Calculated properties

KCuTe2 (space group P4/mbm) | HSE06 hybrid DFT | calculated min. direct gap: 1.07 eV